| Compound | Symmetry | Case | Functional | Remark | Result |
|---|---|---|---|---|---|
| gas-phase silylation Mo(CH2CHCH2)Cp(CO)2 + Si2Cl6 → Mo(SiCl3)Cp(CO)2 + SiCl3CH2CHCH2 | - | - | r2SCAN-D4//ωB97X-D3(BJ) | not checked against measurements; an atom bridges the metal and another atom in the product | ΔrH(298 K) 19.9 kJ mol⁻¹ |
| NbSi2 | P6222 | interstitial Ir | PBEsol on r2SCAN geometries | not checked against measurements | dissolution energy of Ir, referenced to bulk Ir 2.42 eV |
| CoCl2(10-14) surface | - | reaction Co* + Cl* + H2O(g) → Co(OH)* + HCl(g) at a top Co atom (originally bonded to 5 Cl), surface area of 1.49 nm² per cell | r2SCAN+rVV10 | not checked against measurements | reaction energy of ligand uptake 0.34 eV |
| InGaZnO4 (R3m) with Se on 11.1% of the Ga sites (1.4×10²¹ cm⁻³) | - | crystal with Ga and Zn in separate layers, periodic array of neutral dopants, at the undoped r2SCAN lattice, site symmetry m, no spin-orbit coupling | HSE06 on r2SCAN geometries | not checked against measurements; another form is close in energy, and other methods may prefer it | calculated mean energy of the second-lowest minority-spin in-gap impurity band relative to the VBM 3.21 eV; calculated onset of the second-lowest minority-spin impurity band within the bandgap above E_VBM 3.16 eV; calculated E_top − E_VBM of the second-lowest minority-spin impurity band in the gap 3.24 eV; filling of the second-lowest minority-spin dopant-induced band in the gap 0.0 %; localization on Se of the next-to-lowest minority-spin impurity band in the gap 53 %; contribution from atoms neighbouring the Se impurity to the second-lowest-lying minority-spin defect band in the gap 29 % |
| zincblende gallium(III) antimonide | - | tin replacing antimony (SnSb), defects of charge -1 at 1 × 10²⁰ cm⁻³, no scattering by free electrons or holes | r2SCAN + T-matrix and Boltzmann transport | this method missed its lab check on dopants that give free carriers; the defect's scattering is probably a little low | average rate of phonon scattering by defects at 0.5 THz from bond-stiffness changes alone 0.0057 ns⁻¹; average rate of phonon scattering by defects at 1 THz from bond-stiffness changes alone 0.16 ns⁻¹; average rate of phonon scattering by defects at 1.5 THz from bond-stiffness changes alone 6.9 ns⁻¹; average rate of phonon scattering by defects at 2 THz from bond-stiffness changes alone 11 ns⁻¹; average rate of phonon scattering by defects at 3 THz from bond-stiffness changes alone 0.25 ns⁻¹ |
| otherwise hydrogen-covered 4H-SiC(11-20) | - | reaction H(g) + F* → HF(g) (abstraction by a radical) at a surface Si atom, H bonded to a neighbouring C, A = 1.07 nm² per cell | r2SCAN+rVV10 | - | Bader net atomic charge on the reacting Si atom, transition state 2.67 e; Bader net atomic charge on the reacting F atom, transition state -0.81 e; Bader net atomic charge on the reacting H atom, transition state 0.32 e |
| bilayer of GaSe-type GaInS2 (S-In-Ga-S from the bottom) on HfSe2 in AbC BaaB stacking | - | anion positions in capital letters, lowest plane first, strained to remove the lattice mismatch | rev-vdW-DF2 with spin-orbit coupling | not checked against measurements | zone-center VBM energy with the top-side vacuum level set to zero -5.229 eV; share of the VBM partial charge density in layer 1 from the bottom 100 %; share of the VBM partial charge density in layer 2 from the bottom 0.00 %; EC(M) − E_vac,top -4.937 eV; wavefunction weight on layer 1 from the bottom at the conduction band edge Ec 99 %; wavefunction weight on layer 2 from the bottom at the conduction band edge Ec 1 % |
| AlF2(ads) → AlF(ads) + F(ads) on the Rh(100) surface | - | - | r2SCAN+rVV10//rev-vdW-DF2 | this method puts whole depositions too far uphill | reaction energy with each species adsorbed separately 0.41 eV |
| SiH3N(CH3)2 adsorbed on Si-terminated MnP-type RhSi(011) (axes b < a < c) precovered with 3.8 PF3 per nm² | - | in-plane cell area 1.58 nm² | rev-vdW-DF2 | the layer rearranges into a higher form than its reference, and a lower one may exist; an adsorbed state may be short-lived; it may split as it lands | longest Si–H bond in the adsorbed species 1.78 Å |
| Y_1 on Ni(100) | - | - | RPBE | - | nearest Ni neighbor distance in the transition-state geometry of the most favorable hop 2.41 Å; height above the topmost atom of the clean surface at the saddle point of the lowest-barrier hop 1.93 Å; Bader partial charge at the lowest-barrier hop's transition state 1.32 e; magnitude of the adatom's Hirshfeld magnetic moment (spin only) at the easiest hop's transition state 0.23 μ_B |
| RuO4 adsorbed on bare hexagonal La2O3(0001) | - | coverage 0.83 per nm², intact | r2SCAN+rVV10 | - | Q_Bader(adsorbate), net -0.34 e; ΔE_vac on adsorption 0.68 eV |
| zincblende gallium monophosphide | - | arsenic interstitial (As_i), defects of charge -1 at 1 × 10²⁰ cm⁻³, no scattering by free electrons or holes | r2SCAN + T-matrix and Boltzmann transport | this method missed its lab check on dopants that give free carriers; the defect's scattering is probably a little low | κ_lat at 300 K with boundary scattering (L = 20 nm) 5.29 W m⁻¹ K⁻¹; κ_lat at 300 K with boundary scattering (L = 100 nm) 9.36 W m⁻¹ K⁻¹; κ_lat at 300 K with boundary scattering (L = 1000 nm) 13.7 W m⁻¹ K⁻¹ |
| Mo(NH3)P(PF3)2* → MoP(PF3)2* + NH3* on the Mo/N-terminated β-Mo2N(001) surface | - | - | harmonic transition-state theory on r2SCAN+rVV10//rev-vdW-DF2 | the same calculation in rev-vdW-DF2 missed its lab check on barriers | log₁₀ of the forward rate constant kf (s⁻¹) at 200 °C 1.5; log₁₀ of the forward rate constant kf (s⁻¹) at 300 °C 3.5; log₁₀ of the forward rate constant kf (s⁻¹) at 400 °C 4.9 |
| bixbyite diindium trioxide | #206 | complex of silicon replacing indium and nitrogen replacing oxygen (SiIn–NO), charge +4, C1 symmetry, atom: the defect's Si, with 3 O and 1 N as neighbours | r2SCAN | the defect has a further local mode, which wasn't calculated | maximum eigenvalue of the atom's 3×3 on-site Hessian block (all other atoms frozen) 51.6 eV/Å²; middle eigenvalue of the on-site force-constant matrix with all other atoms held fixed 38.9 eV/Å²; on-site IFC (softest axis, other atoms fixed) 37.1 eV/Å² |
| HF2⁻-driven scission of the Si–P bond of SiF3–PH2, a cluster model of P-doped silicon, in aqueous solution | - | with 3 extra explicit water molecules and 1 M etchant, via an associative route | DLPNO-CCSD(T)/CBS//B3LYP-D4 plus ωB97M-V/SMD solvation | this method missed its lab check; no saddle was found, so a constrained structure stands in for it; in ωB97M-V/SMD it lies below a neighboring minimum, so is no barrier from that side | Gibbs free energy change at 25 °C from the separated reactants to transition state 1 (Si-F bond-forming step) 31.7 kJ mol⁻¹ |
| a-InGaZnO (In:Ga:Zn = 10:1:1) | - | O atom (bonded to 4 In; 3.49 Å from the defect) at interstitial H (charge -1; as H on metal; nearest metals In at 1.8 Å, Ga at 2.3 Å, In at 2.9 Å, In at 2.9 Å and In at 3.7 Å) | HSE06 on r2SCAN geometries | such values missed their lab check; a learned potential made the glass; usually not the lowest form at this charge | NQCC C_Q for ¹⁷O 2.88 MHz |
| H interstitial in 4:1:1 (In:Sn:Zn) amorphous In-Sn-Zn oxide | - | averaged over sites | HSE06 (relaxed in HSE06) + transition-state theory with r2SCAN prefactors | a learned potential made the glass; not checked against measurements; leaves out hops that are too fast for the theory, which lowers the mean | log10 proton hopping rate [s⁻¹], lowest-Ea jump to a neighboring O, charge +1, 400 °C 9.2 |
| a-InGaZnO (In:Ga:Zn = 1:4:1) | - | Ga atom (bonded to 5 O at 1.88 to 2.00 Å), no defects, quench #8 | r2SCAN with semicore states | such values missed their lab check; a learned potential made the glass | ⁷¹Ga NMR quadrupolar coupling parameter C_Q 11.8 MHz |
| rock salt Zn0.67Mg0.33O with S on 8.33% of the anion sites | - | σ = 0, single SQS configuration, Zn32Mg16O44S4 | LDA | the same calculation in HSE06 missed its lab check | calculated energy gap (counting any defect levels) 1.54 eV |
| interstitial Ta in a-SiN:H with 20 at.% H | - | net charge 0, mean of per-cell minimum-energy sites | HSE06 on r2SCAN geometries | not checked against measurements; the glass is a bond-switching model; the glass settled further in some cells | solution energy with a gas-phase Ta atom as reference -5.70 eV |
| metal-insulator-metal stack (amorphous HfO2, TaN(001) electrodes, O excess of 4.8 atoms/nm²) | - | N atom (bonded to 5 Ta at 2.10 to 2.23 Å; 3.1 Å from the defect's centre; in the electrode's outer plane) at Si on Hf's site (3.0 Å into the amorphous HfO2 from the electrode's outer plane) in a stack | r2SCAN | one small model of the interface; the stack has a lower, rebuilt form; includes a wider rearrangement of the stack | ground-state Bader charge of N -1.77 e |
| α-cristobalite SiO2(101) with an F coverage of 4.9 nm⁻² | - | ligand transfer F* + Ga(NMe2)3 → NMe2* + GaF(NMe2)2, which hands NMe2 to a top Si atom (originally bonded to 3 O and 1 F), surface area of 1.63 nm² per cell | HSE06-D3(BJ)//r2SCAN+rVV10 | not checked against measurements | E_ads before reaction (negative = bound) -0.61 eV; ΔEr from isolated reactants to desorbed products -0.11 eV; E(adsorbed products) − E(separated reactants) -0.80 eV; ΔE_des of the gaseous product 0.68 eV |
| bare β-Si3N4(0001) | - | reaction BCl3 → BCl2* + Cl* (dissociative adsorption), 1.50 nm² cell | RPBE//r2SCAN+rVV10 | not checked against measurements | adsorption energy E_ads of the reactant (negative = exothermic) -0.46 eV; E_rxn of the product vs. separated reactants -2.82 eV |
| Ni substituting for Ti at the (113) twin boundary in C54 TiSi2 | - | substituting on the most open Ti site, one solute atom per 0.72 nm², with a the shortest axis and c the longest | r2SCAN | not checked against measurements | bulk-to-segregation-site energy difference for the solute, substitutional in bulk TiSi2 as reference (negative = exothermic segregation) -1.04 eV |
| organosilicate glass (SiCOH) with one methyl group to each Si (modelled as Si22C22O33H66) | - | reaction Si-CH3 + H2S → Si-SH + CH4 of one molecule with one Si-CH3 bond, lowest found in a search over such bonds | rev-vdW-DF2 on r2SCAN+rVV10 geometries | barely checked against measurements; the glass is a bond-switching model; probably about 0.2 eV too low, to judge by coupled cluster on molecules | energy of the transition state with respect to the separated reactants (free molecule and glass) 1.78 eV |
| bare buckled-dimer Ge(100)-p(2×2) surface | - | gain peak (mostly the antisymmetric C-H stretch of CH3 bonded to C) in the infrared difference spectrum (after less before, reacting groups only, field normal to the surface, 20 cm-1 line width) of the step Hf(NEtMe)4 → Hf(NEtMe)3* + NEtMe*, in-plane cell area of 1.3 nm² | r2SCAN+rVV10 | the product may have lower forms | harmonic normal-mode frequency 3080 cm⁻¹ |
| gaseous SbH(NEtMe)2 | - | name: bis(ethylmethylamido)hydridoantimony | binary-encounter-Bethe (BEB) theory on Hartree-Fock orbitals with an ωB97M-V threshold | this method missed its lab check | total electron ionization (EI) cross-section maximum 25.4 Å² |
| aluminium arsenide | #216 | substitutional Si on the As site at the As-core 90° Shockley partial, Burgers vector 1/6⟨112⟩, line along ⟨110⟩, glide plane (111), core structure: glide set, with the double-period reconstruction, one defect per 16.1 Å of line | HSE06 on r2SCAN geometries | not checked against measurements | lowest-formation-energy charge state in the dislocation core, EF at midgap -1 e; ground-state charge of the defect in bulk material away from the dislocation, EF at the middle of the band gap -1 e; bulk defect level (0/-1) above Ev 0.29 eV |
| electron-induced cleavage of a free Cr(CO)5(PH3) molecule into neutral Cr(CO)5, the PH3⁺ fragment ion and 2 outgoing electrons | - | - | PBE0-D3(BJ)//ωB97X-D3(BJ) | not checked against measurements | thermochemical reaction threshold ΔE(0 K) 11.31 eV |
| ordered Hf0.5Zr0.5O2 | #7 | complex of lanthanum replacing zirconium and aluminum replacing hafnium (LaZr–AlHf), polar orthorhombic phase, Hf and Zr in alternate (001) planes, charge -1, spin 1/2, about C1 symmetry, nucleus: Zr with 7 O at 2.06 to 2.28 Å, 2.14 Å from the atom with the most spin | r2SCAN on HSE06 geometries | this charge is never the stable one; the isotropic part lacks core polarization; in a test radical the isotropic part was over 25% off the all-electron value | anisotropic component (A∥ − A_iso)/2 of the ⁹¹Zr hyperfine tensor -0.32 MHz |
| gaseous PH(NEtMe)2⁺ | - | doublet, cation of: bis(ethylmethylamino)phosphine | ωB97X-D3(BJ) | - | zero-point vibrational energy 6.381 eV |
| rhombohedral LaAlO3 | R-3c | interstitial Co | r2SCAN | a lower state may be missing | m_loc(Co), q = 0, PAW-sphere projection 0.98 μ_B |